First-principles data

4H-SiC (space group P6$_3$mc, #186), Nb$_{Si}$ center, 4H polytype, charge -1, spin 1, on the quasi-cubic site of Si, about C3v symmetry, nucleus: Nb with 5 C at 2.08 to 2.78 Å, part of the defect and with the most spin by PBEsol on HSE06 geometries (remark: transition-metal guests' couplings missed their lab check; the orbital term is left out, and may be large) -> axial ⁹³Nb hyperfine coupling b (A∥ = a + 2b) 19.2 MHz
periclase (MgO), Nb$_{Mg}$ center, charge 0, spin 3/2, about Oh symmetry, nucleus: Nb with 6 O at 2.21 Å, part of the defect and with the most spin by PBEsol on HSE06 geometries (remark: transition-metal guests' couplings missed their lab check; the orbital term is left out, and may be large) -> axial ⁹³Nb hyperfine coupling b (A∥ = a + 2b) 0.00 MHz
baddeleyite (ZrO$_2$), N$_{O}$–Nb$_{Zr}$ center, charge -1, spin 1/2, on the O site with 4 Zr at a mean 2.21 Å, about C1 symmetry, nucleus: Nb with 6 O at 2.03 to 2.28 Å and 1 N at 2.04 Å, part of the defect and with the most spin by PBEsol on HSE06 geometries (remark: transition-metal guests' couplings missed their lab check; the orbital term is left out, and may be large) -> axial ⁹³Nb hyperfine coupling b (A∥ = a + 2b) -77.2 MHz